First-principles data

[r2SCAN-D4//ωB97X-D3(BJ)] gas-phase dissociation Si(OH)(OMe)2 → Si(OH)(OMe) + OCH3 (remark: not checked against measurements): bond dissociation energy at 0 K = 2.90 eV
[DFT-HSE06] β-Ga₂O₃, W atom occupying a Ga lattice site, charge +2, spin 1/2, on the Ga site with 6 O at a mean 2.00 Å, about Cs symmetry, nucleus: Ga with 4 O at 1.82 to 1.91 Å, 3.51 Å from the atom with the most spin, mean of 2 alike (remark: the isotropic part lacks core polarization): isotropic ⁶⁹Ga hyperfine coupling a = 14.6 MHz, axial ⁶⁹Ga hyperfine coupling b (A∥ = a + 2b) = 0.92 MHz
[rev-vdW-DF2 on r2SCAN+rVV10 geometries] one zinc atom on an unsupported 1T-PtS₂ monolayer with two sulfur vacancies, one on each side, at the closest possible distance (remark: the same calculation in r2SCAN+rVV10 missed its lab check; the empty opening is metastable): binding energy (at its deepest site, against the free atom, positive if bound) = 1.41 eV, energy relative to the free atom (at the transition state for passing through) = -0.14 eV, energy relative to an adatom on the pristine sheet (at its deepest site) = -0.85 eV, energy relative to an adatom on the pristine sheet (at the transition state for passing through) = 0.42 eV
[ωB97X-D3(BJ)] the gas-phase abstraction MoBr4 + H → MoBr3 + HBr: Mo-Br distance (reacting bond in the first reactant) = 2.36 Å, Mo-Br Mayer bond order (reacting bond in the first reactant) = 1.17, Hirshfeld charge on the Mo in the first reactant = 0.49 e
[DFT-HSE06] ZrO₂ (P4₂/nmc, no. 137), Mo atom occupying a Zr lattice site: highest stable charge = 2 e, lowest stable charge = -2 e
[HSE06 on r2SCAN geometries] InGaZnO₄ in a low-density amorphous state at 5.53 g/cm³, Ga atom (bonded to 5 O; 2.63 Å from the defect) at interstitial H (charge +1; as a hydroxyl; nearest metals In at 2.6 Å, Ga at 2.6 Å, In at 3.0 Å, Ga at 3.0 Å and Zn at 3.5 Å) (remark: such values missed their lab check; a learned potential made the glass; includes a lasting rearrangement of the glass): quadrupole coupling C_Q of ⁷¹Ga = -18.7 MHz
[HSE06-D3(BJ)//r2SCAN+rVV10 with a ωB97M-V cluster correction] Cl/Si₀.₅Ge₀.₅(100)-(2×1) at a coverage of one Cl on each dimer atom, etch step (*Si)GeCl3 → *SiCl + GeCl2(g) (GeCl2 leaving; once the site has reacted with 2 HCl), at the Ge that starts bonded to Cl at 2.15, Cl at 2.16, Cl at 2.16 and Si at 2.45 Å, whose 2.16 Å bond breaks, whose 2.45 Å bond breaks, 1.22 nm² cell (remark: r2SCAN+rVV10 missed its lab check on barriers; includes the strain of a crowded layer; one random arrangement of the alloy): activation barrier = 1.00 eV
[DFT-r2SCAN] B-Ta₂O₅ (C2/c, no. 15), C atom occupying a Ta lattice site: unpaired electrons (charge +3) = 0.0, unpaired electrons (charge +2) = 1, unpaired electrons (charge +1) = 0.0, unpaired electrons (charge -1) = 0.0